Calculated properties

Nd3Cu4Ge4 in Immm, (011)-oriented surface by r2SCAN → γ_surf 1.23 J/m²
ZnMo6S8 in P1, (1-10) surface by r2SCAN → γ_surf 0.53 J/m²
ScAl3C3 in P63/mmc, (0001)-oriented surface by r2SCAN (remark: may be polar) → γ_surf 1.95 J/m²
MgNi2GaGe in P3m1, (0001)-oriented surface, non-spin-polarized by r2SCAN → γ_surf 1.43 J/m²